## PbSe, sheet
HSE06 results
calculated smallest valence-to-conduction band gap at the same k-point: 1.699 eV

## Co3NiSi4 (R3), +3% biaxial strain in the (0001) plane
WC results
density of electronic states g(E) within roughly 0.2 eV on either side of the Fermi level: 0.403 states/eV per atom
strain energy: 24.79 meV/atom
mean in-plane normal stress in the tension-positive convention: 11.72 GPa

## Ni$_3$Fe (Cmmm)
revTPSS results
net magnetization: 1.18 μB per atom
lab value: Ni3Fe (Cu3Au type, Pm-3m): saturation moment per atom = 1.2 μB (ordered, approximate)

## h-BN (P63/mmc), +0.75% uniaxial strain along [1-100]
rVV10 results
strain energy: 1.276 meV/atom
uniaxial tensile stress (negative in compression): 6.066 GPa

## VTi$_4$CN$_4$ (R3m), under uniaxial strain of -0.5% in the [0001] direction
PBE results
mean lateral strain ε$_{lat}$: 0.124 %

## orthorhombic ordered Ba0.5Ca0.5TiO3 (Amm2, orthorhombic)
MACE-MPA-0 (machine-learned potential) results
formation enthalpy: -3.24 eV/atom

## WSiC$_2$ (P$\bar{4}$m2)
PBEsol results
average volume per atom: 11.7 Å3/atom

## CuAgMg (Imma), under uniaxial strain of -2% in the [010] direction
PET-OMAD-S (machine-learned potential) results
average volume per atom: 16.2 Å3/atom